At the r2SCAN on r2SCAN+rVV10 geometries level, reacted XeF2 (split into Xe (with no bond to the surface) and 2 × F (on Si)) on bare CoSi2(111) slab whose topmost trilayer is Si–Co–Si (coverage 0.91 × 10¹⁴ cm⁻²) (remark: other products may be lower) shows a post-adsorption work function φ of 5.44 eV. At the r2SCAN on r2SCAN+rVV10 geometries level, intact adsorbed SnCl4 on clean (010)-oriented NiSi surface (Pnma convention, b shorter than a and c) (coverage 0.89 × 10¹⁴ cm⁻²) (remark: the thin slab distorts; the surface is metastable, as it has a lower form; partly dissociated, with a bond stretched by over 18%; at best metastable, as a reacted form is lower) shows a post-adsorption work function φ of 5.19 eV. According to r2SCAN on r2SCAN+rVV10 geometries, intact adsorbed benzene on clean Ru(0001) surface (coverage 0.99 × 10¹⁴ cm⁻²) has a post-adsorption work function φ of 4.04 eV. According to r2SCAN on r2SCAN+rVV10 geometries, reacted RuO4 (split into O3Ru (on Mo) and O (on Mo)) on half-monolayer (2×1) phase of O in triply coordinated sites on Mo(110) (coverage 0.89 × 10¹⁴ cm⁻²) (remark: other products may be lower) has a post-adsorption work function φ of 5.68 eV.